Calculated properties

Task: estimate the B3LYP-D4/C-PCM with no outer waters result for the [VF(H2O)5]⁺ cation in water (octahedral, spin multiplicity 4).
Answer: length of the V–F bond 2.000 Å, minimum V–O(H2O) bond distance 2.178 Å and maximum V–O distance to coordinated water 2.191 Å

Task: estimate the B3LYP-D4/C-PCM with no outer waters result for the [VOF(H2O)4]⁺ cation in water (spin doublet, distorted octahedral coordination).
Answer: length of the V–F bond 1.846 Å, bond length R(V–O_oxo) 1.585 Å, minimum V–O(H2O) bond distance 2.065 Å and maximum V–O distance to coordinated water 2.278 Å

Q: What does B3LYP-D4/C-PCM with no outer waters give for the [VOF2(H2O)3]⁺ cation in water (distorted octahedral, S = 0)?
A: The length of the V–F bond is 1.757 Å, the bond length R(V–O_oxo) is 1.557 Å, the minimum V–O(H2O) bond distance is 2.065 Å and the maximum V–O distance to coordinated water is 2.247 Å.